orthorhombic InGa₄As₃Sb₂ (Imm2, orthorhombic) by MACE-MPA-0 (machine-learned potential) → bulk modulus 51 GPa
rhombohedral Pd₂NiGe₄ (R3̄m, rhombohedral), same cell size and shape as Pd₂NiSn₄ by HSE06 → computed band gap 0.0 eV
orthorhombic CoPtGeSi (Pmc2₁, orthorhombic) by r2SCAN → energy of formation -0.4 eV per atom
Al5As4Sb (I-4), +0.75% uniaxial strain along [001] by DD-r2SCANH → computed band gap 2.1 eV
K2SrZn2Se3S (P1), P1 order with 41% unlike pairs by SevenNet-0 (machine-learned potential) → volume 29 Å³ per atom
triclinic Hf₄TaNbSe₆Te₆ (P1, triclinic) by MS0 (remark: doubtful: it includes the strain energy of another functional's geometry) → energy of formation -0.9 eV per atom
LaCsSe2 (R-3m) by SCAN+rVV10 → mean electron mass 0.55 electron masses
orthorhombic WRu₆Ti₅ (Cmmm, orthorhombic) by r2SCAN → elastic Debye temperature 467.8 K
orthorhombic KCuS (Cmcm, orthorhombic) by BLYP → mean electron mass 0.18 electron masses
hexagonal TaMo₃Se₈ (P6̄m2, hexagonal), +0.8% equibiaxial strain in (0001) by rev-vdW-DF2 → volume 21 Å³ per atom
monoclinic NiTlS (C2/m, monoclinic) by OFR2 → computed band gap 0.0 eV
orthorhombic HfTiNi₂Si₂ (Amm2, orthorhombic) by MGGAC → density of states within about 0.2 eV of the Fermi level 0.494 states/eV per atom
tetragonal In₄GaN₅ (I4̄, tetragonal) by SevenNet-l3i5+D3(BJ) (machine-learned potential) → shear modulus (Hill average) 53.23 GPa, Young's modulus (Hill average) 141.7 GPa, elastic constant C11 197.3 GPa, elastic constant C12 101.7 GPa, elastic constant C13 121.3 GPa, elastic constant C33 177.6 GPa
orthorhombic Lu₂TiNbO₇ (Cmcm, orthorhombic) by EV93 → net moment 0.1 μB per atom
triclinic C₁₀H₈ClP₃ (P1̄, triclinic) by rVV10 → volume 13 Å³ per atom
triclinic C₁₀H₂₀N₆NiO₈S₂ (P1̄, triclinic) by rVV10 → lowest optical phonon at the zone centre (negative if imaginary) 69.91 cm⁻¹
Ti3Ni2Si3Ge (Cm) by HSE06 → volume 14 Å³ per atom
tetragonal BaMn₂Si₂ (I4/mmm, tetragonal) by HSE06 (remark: doubtful: it relaxed to a cell whose proportions differ from the given one's by over 8%) → computed band gap 0.0 eV
SrMg3PbN4 (Cm) by MS-PBEl → volume 15 Å³ per atom
cubic SrGeCl₆ (Fm3̄m, cubic) by HSE06 → density 2.224 g/cm³, mean distance to the nearest neighbour 2.368 Å, lattice constant a 10.37 Å, mean distance from the Cl site to its first shell of neighbours 2.293 Å
N2Se3O (Cc) by SOGGA11 (remark: doubtful: it includes the strain energy of another functional's geometry) → energy of formation 0.7 eV per atom
orthorhombic Ag₂SnTiTe₄ (Fmm2, orthorhombic) by HSE06 → computed band gap 0.5 eV
rhombohedral MgTi₃Ir₄ (R3̄m, rhombohedral) by r2SCAN (remark: doubtful: the cell is unstable against strain in DFT) → elastic constant C11 265.6 GPa, elastic constant C12 218.7 GPa, elastic constant C13 130.6 GPa, elastic constant C33 345.1 GPa, elastic constant C44 -74.28 GPa
La2PtNi3 (R-3m) by r2SCAN → elastic constant C33 175.5 GPa, elastic constant C44 37.94 GPa, Poisson's ratio (Hill average) 0.354, longitudinal speed of sound in a polycrystal 4.093 km/s, transverse speed of sound in a polycrystal 1.944 km/s, elastic Debye temperature 251.8 K